Nb2Mo4IrGa in Pm, No. 6
functional: SOGGA11
formation energy: -0.2 eV per atom

gamma''-NbNi3 in I4/mmm, No. 139, +1% uniaxial strain along [110]
functional: SG4
remark: without LO-TO splitting
highest zone-center phonon frequency: 251 cm⁻¹

In3AlP4 in P3m1, No. 156
functional: r2SCAN
lowest optical phonon at the zone centre (negative if imaginary): 47.58 cm⁻¹
mean lattice thermal conductivity at 300 K: 36.99 W/(m K)
lattice thermal conductivity across the c axis at 300 K: 41.15 W/(m K)
lattice thermal conductivity along the c axis at 300 K: 28.67 W/(m K)
mean lattice thermal conductivity at 300 K with a single isotope of each element: 37.15 W/(m K)

CdSnSeO6 in P312, No. 149
functional: RPA@r2SCAN
formation energy: -1.2 eV per atom

W2Mo2Si7Ge in I4mm, No. 107
functional: PBEsol+DMFT
largest lasting moment of a d shell in the paramagnet: 0.000 μB
largest instantaneous moment of a d shell: 1.669 μB
mass enhancement of the quasiparticles: 1.030

FePtNi2N in P4/mmm, No. 123
functional: PBEsol
remark: not the ground state
bulk modulus: 250 GPa

OsTeSe in Pmn21
functional: GW (G₀W₀@HSE06)
calculated smallest direct gap: 1.245 eV

SrCdWMoO8 in I-4, No. 82
functional: LDA
remark: doubtful: it includes the strain energy of another functional's geometry
formation energy: -2.5 eV per atom

Ga2Al2Te5Se in Cm, No. 8
functional: r2SCAN+D3(BJ)
volume: 28 Å³ per atom

Na2HgBi in Cmcm, No. 63
functional: BEEF-vdW
remark: doubtful: it relaxed to a cell whose proportions differ from the given one's by over 8%
formation energy: -0.2 eV per atom

Ca2Pd3Ag in R-3m
functional: PBEsol
lowest optical phonon at the zone centre (negative if imaginary): 58.09 cm⁻¹
resistivity from phonons at 300 K (in the basal plane): 12.62 μΩ cm
resistivity from phonons at 300 K (along c): 9.543 μΩ cm
electron-phonon coupling constant λ: 0.175
electrons' mean free path at 300 K: 14.71 nm

Cd8SSe7 in P3m1, No. 156
functional: CAM-B3LYP
calculated smallest direct gap: 3.980 eV